At the HSE06 level, the (010) face of TaRuSi in Pnma (thickness t = 3.8 Å) shows a work function Φ of 4.7 eV.

At the r²SCAN level, the (001) surface of Sr2Ag in C2/m (22.5 Å film) shows a specific surface energy of 0.5 J/m^2.

According to HSE06, a neutral missing selenium atom (next to 2 Cd and 2 Zn) in Cd3ZnSe2Te2 in Amm2 (periodic cell with 32 atoms) has a calculated largest E_g near the Fermi energy of 1.647 eV and a calculated HOMO-LUMO energy gap ΔE_HL of 1.647 eV.

According to r²SCAN, Cd substituting for Ti in tetragonal SrTiO3 in I4/mcm (1 in 8) (remark: doubtful: the moment doesn't fit the electron count, so bands are partly filled on this k-mesh) has a total spin moment per cell of 1.111 μ_B and a highest spin magnetic moment among all atomic sites of 0.064 μ_B.

At the HISS level, a phosphorus substitutional on tellurium (site 3 of 3) in a sheet of Sb4STe5 (substituted fraction x = 1/10) shows a work function Φ of 5.1 eV.

At the r2SCAN-L level, neutral interstitial nitrogen in Zr6CN in P-31c (32-atom supercell, referenced to the pure elements) (remark: doubtful: it includes the strain energy of another functional's geometry) shows a formation energy E_f of -3.8 eV.

At the rev-vdW-DF2 level, a neutral palladium-on-platinum antisite defect in MgPtPdAu in Pmmm (periodic cell with 32 atoms) shows a density of states within about 0.4 eV of the Fermi energy of 0.625 states/eV per atom.

According to MACE-MPA-0 (machine-learned potential), a neutral Fe vacancy in Mg2FePd9 in P4/mmm (48-atom cell, from the pure elements) has a formation energy E_f of 1.5 eV.

According to rev-vdW-DF2, TiSn2S2Te4 in C2/m has a density of states within about 0.4 eV of the Fermi energy of 0.461 states/eV per atom.

According to OFR2, Y5ScN6 in C2/m has a calculated largest E_g near the Fermi energy of 0.271 eV and a calculated HOMO-LUMO energy gap ΔE_HL of 0.271 eV.

At the r²SCAN level, a copper substitutional on zinc (site 1 of 2) in HgZn2S3 in R3m (substituted fraction x = 1/8) shows a unit-cell edge length a of 3.882 Å, a c-axis length of 29.38 Å, an average distance from the impurity site to the 4 nearest atoms of 2.306 Å and a per-atom volume change ΔV/V_0 of -1.162 %.

At the MS-PBEl level, the (11-20) face of PtPd2Au in R-3m (thickness t = 11.1 Å) shows a work function Φ of 4.8 eV.